Relaxed structures from a DFT study of a C vacancy near the interface of SiO2 on the polar faces of 4H-SiC (model 3)

They can include metastable forms and reference structures, such as a clean host or a free molecule. Learned potentials proposed many of the starting structures, and made any amorphous part.

A periodic cell (C90H8O62Si119), relaxed in r2SCAN:
279
Lattice="11.0972 0 0 -0.4268 11.089 0 -0.2774 0.1456 26.3739" pbc="T T T"
C 0.09 0.166 0.598
C 8.071 0.872 0.614
C 4.159 4.55 0.62
C 3.353 7.528 0.593
Si 10.171 9.503 0.6
C 5.05 1.571 0.687
C 1.999 2.248 0.736
C 10.139 3.076 0.745
C 7.148 3.839 0.669
C 0.389 8.182 0.668
C 5.624 9.703 0.745
C 1.174 5.269 0.758
C 6.414 6.825 0.85
C 2.448 10.451 0.767
C 9.286 6.08 0.855
Si 9.784 1.296 1.248
Si 3.741 2.797 1.242
Si 6.754 2.102 1.279
Si 0.741 3.537 1.336
Si 8.851 4.31 1.336
Si 5.888 5.059 1.328
Si 2.895 5.782 1.27
Si 2.053 8.689 1.312
Si 4.215 10.92 1.255
Si -0.092 6.51 1.37
Si 5.081 8.011 1.354
Si 1.635 0.569 1.546
Si 8.094 7.316 1.599
Si 7.168 10.436 1.619
C 8.81 9.202 1.783
C 9.63 1.157 3.189
C 6.697 2.089 3.17
C 3.69 2.751 3.162
C 0.713 3.463 3.227
C 8.844 4.206 3.228
C 5.83 4.979 3.215
C 2.882 5.736 3.183
C 5.046 7.99 3.246
C 1.996 8.659 3.205
C 9.841 9.281 3.197
C 4.129 10.886 3.158
C 1.547 0.507 3.341
C -0.11 6.441 3.26
C 7.981 7.078 3.412
Si 6.316 0.315 3.642
Si 8.415 2.477 3.823
Si 5.394 3.258 3.82
Si 2.431 3.987 3.826
Si 3.716 9.174 3.849
Si 0.626 9.838 3.792
Si 3.295 1.025 3.856
Si 0.242 1.731 3.885
Si 10.548 4.708 3.864
Si 7.537 5.385 3.913
Si 4.584 6.231 3.853
Si 1.592 6.933 3.86
Si 9.671 7.586 3.96
Si 6.816 8.412 4.018
Si 8.694 10.472 3.975
C 6.307 0.232 5.639
C 3.287 1.004 5.742
C 8.416 2.471 5.727
C 5.408 3.214 5.718
C 2.431 3.969 5.73
C 4.56 6.181 5.747
C 3.7 9.139 5.743
C 0.676 9.849 5.721
C 0.281 1.747 5.766
C 10.544 4.704 5.762
C 7.543 5.402 5.794
C 1.583 6.918 5.756
C 9.689 7.637 5.828
C 8.828 10.604 5.826
C 6.688 8.357 5.867
Si 6.702 1.969 6.314
Si 4.154 10.858 6.333
Si 1.562 0.5 6.361
Si 9.681 1.247 6.393
Si 3.705 2.732 6.36
Si 0.727 3.473 6.38
Si 8.841 4.191 6.381
Si 5.828 4.934 6.377
Si 2.856 5.688 6.378
Si -0.115 6.419 6.414
Si 7.977 7.128 6.431
Si 4.966 7.893 6.405
Si 1.989 8.642 6.373
Si 10.104 9.364 6.429
Si 7.115 10.101 6.404
C 6.691 1.973 8.212
C 3.699 2.731 8.244
C 4.14 10.858 8.234
C 1.567 0.506 8.268
C 9.686 1.244 8.268
C 0.73 3.47 8.274
C 8.847 4.202 8.259
C 5.824 4.943 8.257
C 2.847 5.686 8.271
C -0.116 6.43 8.3
C 7.985 7.152 8.299
C 4.963 7.896 8.286
C 1.991 8.644 8.277
C 10.113 9.378 8.315
C 7.117 10.108 8.284
Si 7.125 3.709 8.84
Si 7.976 0.747 8.873
Si 4.974 1.498 8.86
Si 2.007 2.236 8.908
Si 10.119 2.962 8.891
Si 4.115 4.449 8.896
Si 1.151 5.195 8.925
Si 9.274 5.933 8.911
Si 6.268 6.672 8.892
Si 3.261 7.405 8.927
Si 8.409 8.876 8.939
Si 5.405 9.623 8.894
Si 2.427 10.367 8.895
Si 10.53 11.107 8.933
Si 0.297 8.158 8.955
C 7.971 0.739 10.744
C 4.963 1.5 10.748
C 7.13 3.718 10.706
C 2.01 2.249 10.823
C 10.118 2.957 10.77
C 4.109 4.455 10.788
C 1.144 5.204 10.825
C 9.288 5.945 10.793
C 6.28 6.68 10.766
C 3.257 7.401 10.839
C 5.405 9.618 10.777
C 2.42 10.373 10.799
C 10.523 11.119 10.847
C 0.303 8.175 10.877
C 8.422 8.871 10.85
Si 6.688 1.987 11.29
Si 8.848 4.208 11.33
Si 5.839 4.948 11.318
Si 1.572 0.524 11.442
Si 9.635 1.258 11.439
Si 0.709 3.479 11.424
Si 4.984 7.887 11.401
Si 7.119 10.106 11.395
Si 4.133 10.859 11.388
Si 3.726 2.744 11.466
Si 2.838 5.669 11.486
Si -0.116 6.444 11.482
Si 7.989 7.124 11.455
Si 2.014 8.668 11.498
Si 10.116 9.405 11.529
C 6.681 1.97 13.1
C 5.823 4.957 13.134
C 8.875 4.225 13.154
C 1.572 0.562 13.329
C 0.678 3.491 13.305
C 4.993 7.857 13.275
C 7.105 10.083 13.267
C 4.149 10.857 13.269
C 9.581 1.272 13.365
C 3.758 2.756 13.445
C 2.835 5.652 13.447
C -0.091 6.462 13.404
C 7.993 7.083 13.384
C 2.047 8.7 13.436
C 10.122 9.435 13.497
Si 6.281 0.303 13.765
Si 3.327 1.003 13.916
Si 0.206 1.771 13.858
Si 8.248 2.623 13.874
Si 5.612 3.271 13.899
Si 10.484 4.734 13.907
Si 7.501 5.236 13.899
Si 4.603 6.115 13.873
Si 6.705 8.329 13.858
Si 2.359 3.89 14.049
Si 9.683 7.657 14.036
Si 3.819 9.139 13.97
Si 8.741 10.636 14.009
Si 1.625 6.974 14.052
Si 0.777 9.97 14.084
C 7.125 3.696 15.122
O 6.376 0.509 15.381
O 3.395 0.844 15.54
O 0.058 1.855 15.472
O 10.19 4.815 15.542
O 4.834 5.924 15.485
H 9.671 7.627 15.519
O 6.664 8.245 15.485
O 4.185 9.133 15.604
O 8.408 10.663 15.642
O 2.026 3.619 15.685
O 1.772 7.187 15.688
O 1.002 10.226 15.731
H 7.13 3.688 16.207
Si 7.05 11.089 16.445
Si 0.989 2.635 16.535
Si 5.506 8.739 16.506
Si 2.387 0.161 16.602
Si 10.507 4.888 17.125
Si 4.692 6.032 17.081
Si 1.868 6.753 17.247
O 1.677 1.431 17.349
O 6.257 9.943 17.296
O 7.817 1.234 17.406
O -0.002 3.433 17.536
O 3.161 5.833 17.5
O 0.578 5.889 17.518
O 5.164 7.527 17.518
O 5.522 4.867 17.804
O 2.752 10.557 17.814
O 9.332 5.51 18.059
O 1.872 7.855 18.434
Si 7.572 1.673 18.917
O 7.061 3.201 19.025
Si 5.757 4.136 19.224
Si 9.674 6.331 19.449
O 10.553 7.711 19.42
Si 2.615 10.58 19.428
O 6.494 0.708 19.665
O 8.997 1.541 19.67
O 4.497 3.224 19.674
Si 0.959 8.259 19.729
O 1.193 9.872 19.828
O 3.863 9.667 19.929
O 8.23 6.743 20.019
O 3.099 0.986 20.069
O 6.037 5.272 20.336
O 10.503 5.285 20.383
O 5.925 7.934 20.437
Si 3.878 2.217 20.793
Si 6.81 6.625 20.762
Si 4.83 8.975 21.02
O 1.415 7.695 21.195
Si 6.307 0.631 21.288
Si 9.094 1.696 21.267
O 9.458 3.203 21.628
O 5.061 1.57 21.697
O 2.949 3.076 21.795
Si 10.378 4.503 21.788
O 5.634 10.189 21.752
O 10.211 0.736 21.898
O 7.659 1.263 21.917
O 3.903 8.133 22.03
O 2.808 5.73 22.09
Si 2.54 7.317 22.303
O 7.111 6.507 22.352
O 0.704 4.165 22.453
Si 2.306 4.292 22.64
O 9.562 5.429 22.799
O 8.888 9.688 23.041
Si 9.592 11.127 23.333
Si 8.241 6.065 23.41
O 2.166 7.653 23.884
O 0.399 0.133 23.997
O 2.704 4.268 24.226
O 8.842 7.333 24.179
Si 8.381 8.842 24.331
O 9.044 0.798 24.374
O 7.344 2.572 24.628
O 5.252 4.012 24.634
O 7.613 5.143 24.553
O 6.382 0.145 24.68
O 6.812 8.836 24.715
O 4.22 9.075 24.714
O 4.216 6.398 24.771
Si 7.648 1.082 25.136
Si 3.951 4.826 25.122
Si 3.337 7.746 25.062
Si 6.766 3.947 25.197
Si 5.58 9.757 25.267
Si 0.921 0.556 25.455
O 9.212 9.484 25.515
O 1.473 2.107 25.659
O 1.793 10.639 25.712
H 4.759 1.701 25.962
H 9.882 3.221 26.018
H 0.837 5.399 26.032
H 0.275 8.109 25.975
H 8.945 6.299 26.141
H 6.236 6.981 26.134

A periodic cell (C90H8O62Si119, charge +1, net moment 1 μB), relaxed in r2SCAN:
279
Lattice="11.0972 0 0 -0.4268 11.089 0 -0.2774 0.1456 26.3739" pbc="T T T"
C 8.041 0.809 0.546
C 5.54 9.615 0.491
C 4.132 4.483 0.586
C 3.284 7.473 0.565
Si 7.349 10.071 0.593
C 0.031 0.011 0.717
C 5.041 1.507 0.66
C 1.961 2.154 0.725
C 10.14 2.99 0.718
C 7.144 3.737 0.664
C 1.165 5.198 0.738
C 9.301 5.95 0.822
C 6.343 6.681 0.753
C 0.339 8.142 0.782
C 2.433 10.384 0.806
Si 9.768 1.231 1.214
Si 3.725 2.729 1.199
Si 2.88 5.723 1.248
Si 5.05 7.935 1.215
Si 4.237 10.851 1.205
Si 6.753 1.985 1.26
Si 0.737 3.472 1.319
Si 8.855 4.213 1.315
Si 5.86 4.95 1.289
C 8.489 8.895 1.29
Si -0.093 6.427 1.368
Si 8.026 7.142 1.438
Si 2.042 8.634 1.353
Si 10.235 9.407 1.397
Si 1.637 0.509 1.586
C 3.741 2.723 3.137
C 5.053 7.941 3.147
C 4.224 10.83 3.146
C 9.715 1.212 3.162
C 6.765 1.949 3.165
C 0.758 3.457 3.215
C 8.869 4.196 3.214
C 5.88 4.934 3.185
C 2.908 5.706 3.164
C 2.056 8.633 3.244
C -0.078 6.422 3.253
C 8.025 7.151 3.312
C 10.2 9.382 3.3
C 1.638 0.501 3.382
Si 8.457 2.469 3.829
Si 5.449 3.205 3.806
Si 2.477 3.967 3.815
Si 4.611 6.182 3.815
Si 3.763 9.132 3.84
Si 6.317 0.257 3.862
Si 3.373 1.014 3.859
Si 0.332 1.748 3.89
Si 10.582 4.697 3.861
Si 7.582 5.407 3.878
Si 1.631 6.91 3.868
Si 9.752 7.646 3.906
Si 6.735 8.362 3.9
Si 8.944 10.615 3.912
Si 0.8 9.855 3.953
C 6.325 0.253 5.734
C 3.352 1.007 5.748
C 8.456 2.474 5.726
C 5.462 3.216 5.705
C 2.482 3.965 5.719
C 4.609 6.188 5.714
C 3.759 9.138 5.738
C 0.336 1.748 5.769
C 10.59 4.703 5.753
C 7.593 5.427 5.757
C 1.63 6.918 5.759
C 9.742 7.657 5.785
C 6.737 8.397 5.759
C 0.783 9.868 5.819
C 8.884 10.61 5.771
Si 1.631 0.52 6.405
Si 9.732 1.26 6.391
Si 6.746 1.994 6.352
Si 3.76 2.737 6.364
Si 0.777 3.479 6.383
Si 8.886 4.204 6.371
Si 5.879 4.946 6.358
Si 2.906 5.687 6.373
Si -0.071 6.425 6.401
Si 8.034 7.155 6.386
Si 5.019 7.902 6.381
Si 2.061 8.633 6.414
Si 10.171 9.371 6.428
Si 7.174 10.114 6.397
Si 4.183 10.854 6.381
C 6.738 1.987 8.228
C 3.75 2.74 8.243
C 8.89 4.214 8.245
C 5.875 4.953 8.237
C 1.623 0.525 8.294
C 9.734 1.249 8.259
C 0.779 3.481 8.27
C 2.901 5.693 8.262
C -0.072 6.442 8.284
C 8.029 7.172 8.26
C 5.025 7.903 8.261
C 2.053 8.644 8.298
C 10.162 9.389 8.308
C 7.174 10.111 8.266
C 4.18 10.861 8.258
Si 7.171 3.724 8.844
Si 8.025 0.755 8.874
Si 5.019 1.507 8.875
Si 2.058 2.254 8.924
Si 10.165 2.974 8.886
Si 4.167 4.458 8.895
Si 1.199 5.207 8.921
Si 9.317 5.947 8.895
Si 6.321 6.68 8.88
Si 3.321 7.407 8.932
Si 8.461 8.884 8.937
Si 5.458 9.627 8.895
Si 2.474 10.373 8.922
Si -0.516 11.118 8.94
Si 0.348 8.165 8.957
C 8.016 0.747 10.741
C 7.173 3.731 10.704
C 5.007 1.511 10.755
C 2.057 2.265 10.829
C 10.162 2.968 10.761
C 4.157 4.465 10.785
C 1.189 5.217 10.816
C 9.329 5.959 10.775
C 6.329 6.691 10.753
C 3.311 7.409 10.836
C 8.467 8.881 10.843
C 5.455 9.627 10.774
C 2.468 10.384 10.812
C -0.528 11.13 10.845
C 0.349 8.186 10.872
Si 6.733 1.999 11.294
Si 8.892 4.222 11.325
Si 5.885 4.962 11.321
Si 1.619 0.538 11.449
Si 9.68 1.27 11.44
Si 0.752 3.494 11.425
Si 5.035 7.897 11.404
Si 7.166 10.116 11.402
Si 4.183 10.87 11.4
Si 3.773 2.757 11.477
Si 2.884 5.679 11.487
Si -0.074 6.454 11.476
Si 8.034 7.135 11.453
Si 2.063 8.676 11.502
Si 10.162 9.415 11.529
C 6.726 1.985 13.1
C 8.915 4.239 13.145
C 5.864 4.974 13.136
C 1.616 0.575 13.329
C 0.719 3.505 13.301
C 5.038 7.87 13.274
C 7.15 10.097 13.273
C 4.201 10.872 13.279
C 9.624 1.284 13.36
C 2.875 5.664 13.443
C -0.054 6.472 13.392
C 8.036 7.096 13.378
C 2.092 8.71 13.432
C 3.802 2.768 13.453
C 10.165 9.446 13.488
Si 6.333 0.322 13.784
Si 3.37 1.013 13.925
Si 0.249 1.784 13.855
Si 8.293 2.639 13.873
Si 5.656 3.286 13.903
Si 10.521 4.746 13.906
Si 7.545 5.25 13.898
Si 4.641 6.131 13.877
Si 6.749 8.341 13.863
Si 1.659 6.985 14.043
Si 9.726 7.669 14.031
Si 3.864 9.152 13.972
Si 8.788 10.649 14.014
Si 2.398 3.903 14.053
Si 0.817 9.981 14.078
C 7.171 3.713 15.122
O 6.457 0.554 15.397
O 3.432 0.839 15.546
O 0.096 1.866 15.466
O 10.209 4.817 15.535
O 4.855 5.948 15.489
H 9.713 7.637 15.513
O 6.708 8.253 15.488
O 4.233 9.152 15.601
O 8.467 10.677 15.646
O 2.059 3.633 15.685
O 1.77 7.199 15.675
O 1.023 10.237 15.721
H 7.174 3.709 16.207
Si 1.021 2.646 16.535
Si 5.553 8.759 16.509
Si 7.122 11.112 16.468
Si 2.406 0.164 16.601
Si 10.511 4.878 17.125
Si 4.697 6.07 17.085
Si 1.852 6.768 17.234
O 1.711 1.442 17.345
O 6.308 9.962 17.294
O 7.928 1.22 17.467
O 0.017 3.43 17.531
O 0.576 5.886 17.509
O 3.163 5.883 17.497
O 5.194 7.556 17.523
O 5.503 4.898 17.819
O 2.734 10.533 17.816
O 9.323 5.47 18.06
O 1.814 7.878 18.407
Si 7.601 1.711 18.951
O 6.995 3.202 18.995
Si 5.698 4.134 19.224
O 10.486 7.677 19.401
Si 2.571 10.546 19.427
Si 9.6 6.302 19.456
O 4.424 3.222 19.638
O 6.549 0.699 19.674
Si 0.888 8.242 19.7
O 8.992 1.738 19.781
O 1.139 9.852 19.83
O 3.812 9.622 19.923
O 8.14 6.729 19.979
O 3.063 0.952 20.065
O 5.977 5.233 20.378
O 10.366 5.26 20.447
O 5.856 7.894 20.533
Si 3.825 2.206 20.762
Si 6.761 6.584 20.793
O 1.331 7.63 21.148
Si 4.751 8.955 21.052
Si 6.277 0.636 21.281
Si 9.043 1.8 21.387
O 5.036 1.596 21.655
O 5.544 10.203 21.745
O 2.876 3.042 21.768
O 10.179 0.79 21.944
O 9.335 3.296 21.902
Si 10.309 4.587 21.912
O 7.613 1.252 21.967
O 2.778 5.696 22.062
O 3.777 8.145 22.054
Si 2.437 7.271 22.269
O 7.141 6.446 22.369
O 0.656 4.18 22.491
Si 2.266 4.265 22.621
O 9.662 5.673 22.92
O 8.704 9.732 23.093
Si 9.506 11.129 23.341
Si 8.243 6.14 23.497
O 1.961 7.542 23.84
O 6.224 8.724 24.104
O -0.158 10.995 24.084
O 2.701 4.215 24.205
Si 7.831 8.929 24.201
O 9.036 0.949 24.327
O 8.517 7.489 24.363
O 6.25 0.158 24.562
O 7.181 2.533 24.566
O 5.285 4.168 24.595
O 7.738 5.069 24.577
O 3.787 9.175 24.614
O 4.082 6.439 24.747
Si 7.578 1.058 25.027
Si 3.117 7.734 25.01
Si 5.249 9.751 24.952
Si 3.918 4.849 25.085
Si 6.768 3.938 25.177
Si 0.811 0.365 25.524
O 7.891 9.879 25.51
O 1.351 1.939 25.681
O 1.732 10.522 25.764
H 4.777 1.652 25.935
H 9.89 3.168 25.993
H 0.83 5.34 26.012
H 6.156 6.824 26.033
H 9.014 6.154 26.108
H 0.052 8.289 26.057

A periodic cell (C90H8O62Si119, charge +1, net moment 1 μB), relaxed in r2SCAN:
279
Lattice="11.0972 0 0 -0.4268 11.089 0 -0.2774 0.1456 26.3739" pbc="T T T"
C 0.117 0.148 0.597
C 4.165 4.531 0.618
C 3.359 7.509 0.588
C 0.413 8.165 0.65
Si 10.205 9.481 0.568
C 8.107 0.827 0.653
C 5.069 1.55 0.696
C 2.012 2.237 0.733
C 10.158 3.078 0.719
C 7.158 3.805 0.682
C 1.18 5.264 0.745
C 9.295 6.055 0.834
C 6.412 6.795 0.84
C 5.668 9.686 0.803
C 2.479 10.438 0.778
Si 9.832 1.31 1.223
Si 3.755 2.782 1.241
Si 6.771 2.064 1.289
Si 0.757 3.537 1.325
Si 8.86 4.296 1.325
Si 5.889 5.027 1.326
Si 2.897 5.764 1.263
Si 5.07 7.972 1.349
Si 2.066 8.676 1.303
Si 4.249 10.907 1.277
Si -0.089 6.503 1.357
Si 1.661 0.559 1.544
Si 8.098 7.277 1.57
Si 7.305 10.317 1.578
C 8.853 9.145 1.756
C 9.72 1.264 3.165
C 6.724 2.025 3.183
C 3.699 2.734 3.164
C 0.728 3.492 3.219
C 8.842 4.219 3.219
C 5.823 4.947 3.213
C 2.855 5.715 3.178
C -0.139 6.47 3.25
C 4.955 7.905 3.231
C 1.979 8.659 3.199
C 9.734 9.306 3.179
C 4.177 10.858 3.181
C 1.57 0.512 3.341
C 7.945 7.076 3.386
Si 6.308 0.304 3.803
Si 8.433 2.506 3.829
Si 5.401 3.228 3.825
Si 2.434 3.984 3.828
Si 0.639 9.851 3.803
Si 3.314 1.017 3.869
Si 0.299 1.783 3.888
Si 10.545 4.728 3.862
Si 7.523 5.378 3.908
Si 4.541 6.175 3.855
Si 1.572 6.93 3.858
Si 3.693 9.149 3.857
Si 8.817 10.705 3.907
Si 9.624 7.61 3.959
Si 6.649 8.282 3.962
C 6.284 0.249 5.701
C 3.283 1.007 5.748
C 8.41 2.487 5.726
C 5.405 3.214 5.72
C 2.428 3.971 5.729
C 4.548 6.178 5.745
C 3.686 9.142 5.745
C 0.664 9.861 5.718
C 0.283 1.763 5.764
C 10.538 4.716 5.756
C 7.532 5.412 5.785
C 1.571 6.923 5.752
C 9.672 7.651 5.816
C 6.67 8.376 5.816
C 8.801 10.64 5.761
Si 6.698 1.992 6.344
Si 1.556 0.513 6.371
Si 9.676 1.276 6.394
Si 3.7 2.737 6.369
Si 0.724 3.488 6.388
Si 8.835 4.209 6.384
Si 5.82 4.939 6.381
Si 2.845 5.691 6.384
Si -0.127 6.431 6.412
Si 7.962 7.14 6.418
Si 4.949 7.895 6.404
Si 1.975 8.644 6.379
Si 10.085 9.377 6.409
Si 7.105 10.108 6.394
Si 4.129 10.858 6.364
C 6.686 1.984 8.223
C 3.692 2.739 8.246
C 4.128 10.863 8.246
C 1.56 0.515 8.269
C 9.68 1.253 8.26
C 0.723 3.482 8.273
C 8.839 4.213 8.255
C 5.816 4.949 8.255
C 2.837 5.694 8.27
C -0.128 6.442 8.293
C 7.97 7.164 8.284
C 4.957 7.902 8.277
C 1.98 8.653 8.274
C 10.097 9.395 8.294
C 7.116 10.112 8.266
Si 7.118 3.721 8.849
Si 7.971 0.754 8.873
Si 4.966 1.507 8.871
Si 1.999 2.247 8.915
Si 10.112 2.974 8.893
Si 4.106 4.457 8.901
Si 1.141 5.207 8.929
Si 9.262 5.945 8.908
Si 6.259 6.678 8.892
Si 3.252 7.412 8.929
Si 8.401 8.883 8.937
Si 5.4 9.628 8.894
Si 2.415 10.373 8.906
Si 10.522 11.117 8.934
Si 0.284 8.169 8.95
C 7.964 0.744 10.739
C 7.122 3.727 10.708
C 4.955 1.508 10.751
C 2.002 2.258 10.823
C 10.11 2.965 10.766
C 4.101 4.463 10.788
C 1.135 5.214 10.823
C 9.278 5.955 10.786
C 6.272 6.688 10.762
C 3.25 7.41 10.835
C 8.415 8.878 10.842
C 5.4 9.625 10.771
C 2.412 10.381 10.8
C 10.515 11.127 10.841
C 0.292 8.185 10.868
Si 6.681 1.995 11.293
Si 8.841 4.218 11.332
Si 5.831 4.956 11.322
Si 1.564 0.533 11.446
Si 9.628 1.266 11.44
Si 0.7 3.488 11.427
Si 4.977 7.895 11.402
Si 7.113 10.112 11.396
Si 4.126 10.866 11.392
Si 3.719 2.752 11.472
Si 2.829 5.677 11.49
Si -0.125 6.454 11.482
Si 7.981 7.132 11.456
Si 2.005 8.675 11.501
Si 10.108 9.413 11.529
C 6.676 1.977 13.099
C 5.817 4.965 13.134
C 8.868 4.233 13.152
C 1.564 0.57 13.328
C 0.671 3.5 13.303
C 4.986 7.864 13.273
C 7.099 10.09 13.264
C 4.143 10.864 13.269
C 9.574 1.279 13.362
C 3.751 2.763 13.445
C 2.828 5.659 13.445
C -0.098 6.471 13.4
C 7.986 7.091 13.381
C 2.039 8.706 13.433
C 10.115 9.443 13.491
Si 6.276 0.31 13.767
Si 3.32 1.009 13.918
Si 0.199 1.779 13.859
Si 8.242 2.631 13.875
Si 5.606 3.278 13.9
Si 10.477 4.744 13.909
Si 7.495 5.243 13.899
Si 4.596 6.122 13.875
Si 6.697 8.336 13.858
Si 9.676 7.666 14.035
Si 3.812 9.146 13.971
Si 8.735 10.643 14.009
Si 2.351 3.897 14.052
Si 1.618 6.982 14.053
Si 0.771 9.978 14.085
C 7.119 3.704 15.121
O 6.375 0.517 15.38
O 3.389 0.848 15.54
O 0.05 1.862 15.471
O 10.181 4.825 15.541
O 4.83 5.929 15.483
H 9.663 7.637 15.517
O 6.657 8.25 15.482
O 4.179 9.138 15.602
O 8.404 10.665 15.638
O 2.018 3.623 15.683
O 1.768 7.192 15.686
O 0.997 10.232 15.729
H 7.124 3.696 16.206
Si 7.048 11.092 16.446
Si 0.981 2.64 16.537
Si 5.5 8.743 16.507
Si 2.381 0.165 16.605
Si 10.5 4.895 17.127
Si 4.69 6.034 17.082
Si 1.866 6.755 17.247
O 1.671 1.435 17.348
O 6.252 9.948 17.294
O 7.823 1.236 17.406
O -0.011 3.439 17.535
O 3.158 5.833 17.495
O 0.573 5.895 17.515
O 5.159 7.531 17.517
O 5.524 4.869 17.801
O 2.748 10.558 17.814
O 9.327 5.518 18.062
O 1.873 7.855 18.435
Si 7.58 1.675 18.916
O 7.07 3.203 19.023
Si 5.762 4.135 19.218
O 10.556 7.712 19.427
Si 2.62 10.578 19.43
Si 9.676 6.333 19.454
O 6.504 0.71 19.668
O 9.004 1.536 19.673
O 4.505 3.221 19.668
Si 0.963 8.259 19.73
O 1.2 9.87 19.837
O 3.87 9.664 19.927
O 8.236 6.744 20.037
O 3.109 0.982 20.073
O 6.039 5.269 20.334
O 10.505 5.284 20.384
O 5.927 7.931 20.45
Si 3.889 2.215 20.789
Si 6.811 6.619 20.767
Si 4.836 8.979 21.022
O 1.422 7.69 21.197
Si 6.316 0.632 21.288
Si 9.103 1.689 21.268
O 9.472 3.193 21.634
O 5.073 1.576 21.7
O 2.959 3.075 21.792
Si 10.386 4.498 21.784
O 5.639 10.191 21.758
O 10.222 0.732 21.907
O 7.671 1.254 21.928
O 3.908 8.147 22.045
O 2.828 5.732 22.098
Si 2.55 7.317 22.299
O 7.104 6.488 22.362
O 0.714 4.171 22.453
Si 2.316 4.291 22.631
O 9.565 5.411 22.805
O 8.894 9.674 23.033
Si 9.607 11.11 23.33
Si 8.24 6.041 23.407
O 2.181 7.649 23.89
O -0.012 11.197 24.001
O 2.713 4.258 24.222
O 8.84 7.309 24.183
Si 8.396 8.821 24.318
O 9.065 0.766 24.397
O 5.262 3.98 24.646
O 7.619 5.12 24.561
O 7.37 2.544 24.667
O 6.836 8.827 24.746
O 5.965 11.22 24.72
O 4.234 6.381 24.777
O 4.241 9.064 24.767
Si 3.96 4.807 25.114
Si 3.348 7.726 25.06
Si 7.673 1.052 25.155
Si 6.776 3.923 25.204
Si 5.605 9.741 25.297
Si 0.95 0.547 25.447
O 9.242 9.465 25.495
O 1.482 2.103 25.658
O 1.835 10.647 25.721
H 4.777 1.674 25.971
H 9.907 3.251 25.994
H 0.837 5.4 26.02
H 0.305 8.09 25.957
H 8.953 6.272 26.121
H 6.217 6.948 26.122
